DFT results

According to r²SCAN+D3(BJ), a neutral missing Hg atom (5-fold site) in terlinguaite (Hg$_{2}$OCl) (32-atom supercell, elemental reference states) has an E$_{f}$ of 2.67 eV.

According to PET-MAD-S 1.6 (machine-learned potential), a neutral missing Au atom in Zr$_{2}$AuC (zirconium gold carbide) (P2$_{1}$/m) (32-atom supercell, elemental reference states) has an E$_{f}$ of 2.01 eV.

According to SevenNet-0+D3(BJ) (machine-learned potential), a neutral missing S atom (site 2 of 3) in Hf$_{3}$Sn$_{2}$S$_{3}$Se$_{7}$ (P3m1) (45-atom supercell, elemental reference states) has an E$_{f}$ of 3.65 eV.

At the DFT (PBEsol) level, a neutral Ag-on-Pd antisite defect in intermetallic SrPdAg$_{4}$ (P$\bar{6}$m2) (36-atom supercell, elemental reference states) shows an E$_{f}$ of 0.48 eV.

At the r2SCAN meta-GGA level, the neutral He interstitial in Si (P2$_{1}$/m) (36-atom supercell, elemental reference states) shows an E$_{f}$ of 0.24 eV.

At the DFT (PBEsol) level, a neutral Mn vacancy (12-fold site) in Mn4C (Pm-3m) (40-atom cell, C-rich) (remark: doubtful: a reported test of magnetic order or of stability may not show what is said of it) shows an E$_{f}$ of 2.40 eV.

According to PET-OMat-S (machine-learned potential), a neutral Sn vacancy in CaYPt4Sn2 (P-6m2) (32-atom cell, from the pure elements) has an E$_{f}$ of 2.57 eV.

At the PET-MAD-S 1.6 (machine-learned potential) level, a neutral C interstitial in Hf$_{4}$ZrCN$_{4}$ (I4mm) (50-atom supercell, elemental reference states) shows an E$_{f}$ of 4.01 eV.

At the HSE06 hybrid DFT level, a neutral Al interstitial in CuAlGe (copper aluminum germanide) (F$\bar{4}$3m) (24-atom supercell, elemental reference states) (remark: doubtful: it includes the strain energy of another functional's geometry) shows an E$_{f}$ of 2.12 eV.

According to PET-OMat-S (machine-learned potential), a neutral missing Zn atom (next to 8 Pd and 4 Zn) in intermetallic FePd$_{6}$Zn$_{5}$ (C2/m) (24-atom supercell, elemental reference states) has an E$_{f}$ of 1.52 eV.

At the DFT (PBEsol) level, a neutral missing Ti atom in TiSi$_{4}$C$_{5}$ (Imm2) (50-atom supercell, elemental reference states) shows an E$_{f}$ of 6.48 eV.

At the optPBE-vdW level, a neutral Au interstitial in AcAuAsH (P3m1) (32-atom supercell, elemental reference states) (remark: doubtful: it includes the strain energy of another functional's geometry) shows an E$_{f}$ of 2.33 eV.

According to r²SCAN+D3(BJ)+SOC, a neutral missing Se atom (site 1 of 6) in HfSnSSe$_{3}$ (P3m1) (36-atom supercell, elemental reference states) (remark: doubtful: it includes the strain energy of another functional's geometry) has an E$_{f}$ of 1.56 eV.

According to optB88-vdW, a neutral missing Cd atom in CdZn$_{3}$Te$_{4}$ (cadmium zinc telluride) (P$\bar{4}$m2) (32-atom supercell, elemental reference states) (remark: doubtful: it includes the strain energy of another functional's geometry) has an E$_{f}$ of 1.73 eV.

At the DFT (PBEsol) level, a neutral missing B atom in hexagonal HfB$_{2}$ (Hf-rich limit, 24-atom supercell) shows an E$_{f}$ of 2.20 eV.

At the r²SCAN+rVV10 level, a neutral missing Ge atom in La$_{2}$Ni$_{2}$GeSi (P$\bar{6}$m2) (24-atom supercell, elemental reference states) (remark: doubtful: it includes the strain energy of another functional's geometry) shows an E$_{f}$ of 3.00 eV.